{"compound": "pristine Ir(111)", "system": "ordered monolayer of the phosphonic acid C11H25O4P (R-PO(OH)2 → RPO3H* + ½ H2, R = 11-hydroxyundecyl), packing density 5.24 molecules/nm², 1 per supercell", "method": "BEEF-vdW on rev-vdW-DF2 geometries", "remark": "not checked against measurements", "φ (uncoated substrate) [eV]": 5.72}
{"compound": "pristine Cu(100)", "system": "ordered monolayer of the thiol C6HF5S (R-SH → RS* + ½ H2, R = pentafluorophenyl), packing density 3.94 molecules/nm², 2 per supercell", "method": "optB88-vdW on rev-vdW-DF2 geometries", "remark": "not checked against measurements; noisy by about 0.05 eV", "φ (uncoated substrate) [eV]": 4.86}
{"compound": "uncoated RuAl(110) substrate", "system": "ordered monolayer of the phosphonic acid C8H19O3P (R-PO(OH)2 → RPO3* + H2, R = octyl), packing density 3.99 molecules/nm², 1 per supercell", "method": "optB88-vdW on rev-vdW-DF2 geometries", "remark": "not checked against measurements; r2SCAN+rVV10's magnetism here may be an artefact; noisy by about 0.05 eV", "φ (uncoated substrate) [eV]": 4.92}
{"compound": "bare Re(0001)", "system": "ordered monolayer of the phosphonic acid C10H6F17O3P (R-PO(OH)2 → RPO3H* + ½ H2, R = 1H,1H,2H,2H-perfluorodecyl), 2.54 molecules per nm², 1 per cell", "method": "optB88-vdW on rev-vdW-DF2 geometries", "remark": "not checked against measurements; noisy by about 0.05 eV", "φ (uncoated substrate) [eV]": 5.26}